Calculated properties

When an AuTeI(001) slab (P2₁/c) (7.1 Å thin film) is calculated with DFT-r2SCAN, the ionization energy is 6.25 eV.

We ran DFT-PBE on a SnInAu(110) slab (I4mm) (9.3 Å thin film) and found that its surface energy is 0.28 J/m2.

When CoAl2 (P-3m1) is calculated with DFT-PBEsol, the net moment is 0.16 μB/atom.

When VNbTi₂O₈ (P1) is calculated with DFT-r2SCAN, the net moment is 0.17 μB/atom.